DFT results

We ran r2SCAN+D3(BJ) on RbNaMgO2 (space group C2/c) (+1.5% biaxial strain in the (001) plane) and found that its calculated Eg (direct) is 3.442 eV.
When LiBaN (space group Pnma) is calculated with hybrid DFT (HSE06), the calculated Eg (direct) is 1.243 eV.
We ran M08-HX on GaSi3C3N (space group Pm) and found that its calculated Eg (direct) is 6.758 eV.
When Al4NP2As (space group Pmm2) (+0.5% uniaxial strain along [001]) is calculated with r2SCAN+D3(BJ)-ATM, the calculated Eg (direct) is 1.187 eV.